Task: estimate the DFT-r2SCAN result for C1 Ta1 Ti2 Zn1 (space group P4/mmm, #123).
Answer: magnitude of e²qQ/h at the Ta site 5074 MHz, highest nuclear quadrupole resonance frequency of tantalum 1087 MHz, Zn-site Vzz 0.87 ×10²¹ V/m², Zn-site field-gradient asymmetry parameter 0.00, magnitude of e²qQ/h at the Zn site 2.57 MHz and highest nuclear quadrupole resonance frequency of zinc 0.772 MHz

Q: What does DFT-r2SCAN give for As1 Cu2 La2 O2 Te1 (space group P4mm, #99)?
A: The magnitude of e²qQ/h at the As site is 93.9 MHz, the highest nuclear quadrupole resonance frequency of arsenic is 46.9 MHz, the O-site Vzz is 0.60 ×10²¹ V/m², the O-site field-gradient asymmetry parameter is 0.78, the magnitude of e²qQ/h at the O site is 0.372 MHz and the highest nuclear quadrupole resonance frequency of oxygen is 0.102 MHz.

Q: What does DFT-r2SCAN give for ordered Mg₀.₅Zn₀.₅Ni (space group I4/mmm, #139)?
A: The magnitude of e²qQ/h at the Ni site is 4.69 MHz, the highest nuclear quadrupole resonance frequency of nickel is 2.35 MHz, the Zn-site Vzz is -1.28 ×10²¹ V/m², the Zn-site field-gradient asymmetry parameter is 0.00, the magnitude of e²qQ/h at the Zn site is 3.77 MHz and the highest nuclear quadrupole resonance frequency of zinc is 1.13 MHz.

Task: estimate the DFT-r2SCAN result for Ge2 Ru3 Sc3 Si1 (space group P-62m, #189).
Answer: magnitude of e²qQ/h at the Ru site 76.2 MHz, highest nuclear quadrupole resonance frequency of ruthenium 22.5 MHz, Ge-site Vzz 4.57 ×10²¹ V/m², Ge-site field-gradient asymmetry parameter 0.00, magnitude of e²qQ/h at the Ge site 21.7 MHz and highest nuclear quadrupole resonance frequency of germanium 3.61 MHz

Task: estimate the r²SCAN+rVV10 result for ordered Ba₀.₅Ca₀.₅Se (space group P6₃/mmc, #194).
Answer: magnitude of e²qQ/h at the Ca site 0.427 MHz, highest nuclear quadrupole resonance frequency of calcium 0.092 MHz, Se-site Vzz -0.93 ×10²¹ V/m² and Se-site field-gradient asymmetry parameter 0.00

Q: What does DFT-r2SCAN give for As4 Ca2 Cu3 (space group Ibam, #72)?
A: The magnitude of e²qQ/h at the As site is 154 MHz and the highest nuclear quadrupole resonance frequency of arsenic is 77.0 MHz.

Q: What does r²SCAN+U+rVV10 give for α-VO(SO4) (space group P4/n)?
A: The magnitude of e²qQ/h at the S site is 3.39 MHz and the highest nuclear quadrupole resonance frequency of sulfur is 1.69 MHz.

Q: What does r²SCAN+rVV10 give for C₁₀H₂₄N₂NiO₆ (space group C2, #5)?
A: The magnitude of e²qQ/h at the Ni site is 18.7 MHz and the highest nuclear quadrupole resonance frequency of nickel is 9.36 MHz.

Q: What does DFT-r2SCAN give for Ba2 Ca1 O8 P2 (space group C2/m, #12)?
A: The magnitude of e²qQ/h at the Ca site is 12.0 MHz, the highest nuclear quadrupole resonance frequency of calcium is 2.56 MHz, the P-site Vzz is 1.04 ×10²¹ V/m² and the P-site field-gradient asymmetry parameter is 0.96.

Task: estimate the r²SCAN+rVV10 result for SrZrAs2 (space group R-3m).
Answer: magnitude of e²qQ/h at the Zr site 8.38 MHz, highest nuclear quadrupole resonance frequency of zirconium 2.52 MHz, As-site Vzz -1.59 ×10²¹ V/m², As-site field-gradient asymmetry parameter 0.00, magnitude of e²qQ/h at the As site 12.0 MHz and highest nuclear quadrupole resonance frequency of arsenic 5.98 MHz

Q: What does DFT-r2SCAN give for As2 Ca1 Zr1 (space group R-3m, #166)?
A: The magnitude of e²qQ/h at the Zr site is 8.75 MHz, the highest nuclear quadrupole resonance frequency of zirconium is 2.62 MHz, the As-site Vzz is -1.54 ×10²¹ V/m², the As-site field-gradient asymmetry parameter is 0.00, the magnitude of e²qQ/h at the As site is 11.6 MHz and the highest nuclear quadrupole resonance frequency of arsenic is 5.80 MHz.

Q: What does r²SCAN+U give for KMoO(P2O7) (space group P21/c)?
A: The magnitude of e²qQ/h at the Mo site is 1.72 MHz and the highest nuclear quadrupole resonance frequency of molybdenum is 0.476 MHz.

Task: estimate the r²SCAN+rVV10 result for C₄H₁₃Cl₂N₅O₂ (space group C2/c, #15).
Answer: magnitude of e²qQ/h at the Cl site 2.52 MHz and highest nuclear quadrupole resonance frequency of chlorine 1.34 MHz

Task: estimate the DFT-r2SCAN result for Ca1 Ir2 Ta1 V1 (space group I-4m2, #119).
Answer: magnitude of e²qQ/h at the Ta site 1937 MHz, highest nuclear quadrupole resonance frequency of tantalum 415 MHz, V-site Vzz 2.90 ×10²¹ V/m², V-site field-gradient asymmetry parameter 0.00, magnitude of e²qQ/h at the V site 3.65 MHz and highest nuclear quadrupole resonance frequency of vanadium 0.782 MHz

Task: estimate the r²SCAN+rVV10 result for Ca1 La1 S1 Se1 (space group R3m, #160).
Answer: magnitude of e²qQ/h at the S site 0.562 MHz and highest nuclear quadrupole resonance frequency of sulfur 0.281 MHz

Q: What does DFT-r2SCAN give for Cr3GeN (space group Cmcm)?
A: The magnitude of e²qQ/h at the N site is 0.590 MHz and the highest nuclear quadrupole resonance frequency of nitrogen is 0.447 MHz.